1. MgTi3N (No. 221): r2SCAN meta-GGA C11 256 GPa, C12 95.5 GPa, C44 89.4 GPa
2. Ta6NbPt (No. 38): r2SCAN meta-GGA imaginary part of the interband dielectric function at 0.5 eV 106, imaginary part of the interband dielectric function at 0.75 eV 86, imaginary part of the interband dielectric function at 1 eV 74, imaginary part of the interband dielectric function at 1.25 eV 49, imaginary part of the interband dielectric function at 1.5 eV 37, imaginary part of the interband dielectric function at 2 eV 24